## Hf(NH3)F4* → Hf(NH3)F3* + F* on Hf/N-terminated HfN(100)
RPBE//rev-vdW-DF2 results
remark: this method puts whole depositions too far uphill
reaction energy with each species adsorbed separately: 0.47 eV

## the reaction CH3NC(CH3)NC* + O* → CH2NC(CH3)NC* + OH* on Co(0001)
RPBE//rev-vdW-DF2 results
remark: not checked against measurements
reaction energy with each species adsorbed separately: 0.67 eV

## a-Si2N2O, reaction Si-O + H2S → Si-SH + H-O of one molecule with one Si-O bond, attack on Si bonded to 1 O and 3 N, cleaving one typical 1.61 Å bond to O that bridges 2 Si at 163°
rev-vdW-DF2 on r2SCAN+rVV10 geometries results
remark: the same calculation in r2SCAN+rVV10 missed its lab check on reaction energies; a learned potential made the glass; other bonds change too
reaction energy ΔE referenced to the isolated molecule and the bare glass, negative if favorable: 2.75 eV

## otherwise bare GaN(10-10) surface with one Mg in the nearest same-type top site not bonded to the site, reaction H* + H* → H2(g) (recombinative desorption) at two bonded surface atoms (Ga-H and N-H), in-plane supercell area 1.32 nm²
r2SCAN+rVV10 results
remark: not checked against measurements
reaction energy ΔE_r to the isolated products: 1.78 eV
reaction energy to the adsorbed products, before desorption: 1.63 eV
desorption energy of the gas-phase product: 0.15 eV

## reaction HfCpCl3* → Hf(cyclo[CCHCHCHCH])Cl3* + H* on Si-terminated HfSi(210) (axes b < c < a)
r2SCAN+rVV10//rev-vdW-DF2 results
remark: this method puts whole depositions too far uphill; an adsorbate's ring lies on the surface, and has nearly left its metal
reaction energy with each species adsorbed separately: 0.12 eV

## the reaction SiH3SiH2* → SiH3* + SiH2* on Ni-terminated δ-Ni2Si(100) (axes b < a < c) precovered with 13.4 Si per nm², 1.05 nm² cell
r2SCAN+rVV10//rev-vdW-DF2 results
remark: not checked against measurements; the surface itself rearranges
reaction energy with each species adsorbed separately: -0.55 eV

## (2×1) Si(100) with one fluorine atom chemisorbed on each atom of the surface dimers, etch step (*Si)2(*SiF)SiF → the surface without it + SiF2(g) (SiF2 leaving, with its neighbour's F; doped with As; As in place of a subsurface Si, two bonds from the site), A_cell = 1.18 nm²
r2SCAN+rVV10 results
remark: this method missed its lab check on desorption; a state is metallic, and so sensitive to the k-mesh; for the first to leave a perfect terrace; for very heavy doping, and the dopant's effect is uncertain by about 0.1 eV
energy of reaction to form the isolated products: 4.32 eV

## reaction of adsorbed HI with adsorbed O to give adsorbed OH and adsorbed I on the (0001) surface of Ti5Si3 terminated by both Si and Ti
r2SCAN+rVV10//rev-vdW-DF2 results
remark: not checked against measurements; run without spin, with rev-vdW-DF2's change with spin added; the program warned about an electronic state; an adsorbed atom has sunk below the surface
reaction energy with each species adsorbed separately: -1.17 eV